Formula; Method; Remark; Dissociation energy at 0 K [eV]
gas-phase dissociation GeHEt → GeEt + H; CCSD(T)//ωB97X-D3(BJ); not checked against measurements; 2.93
the gas-phase dissociation WF4Cl → WF3Cl + F; B2GP-PLYP-D3(BJ)//ωB97X-D3(BJ); "not checked against measurements; a ground state's spin is unsure"; 4.84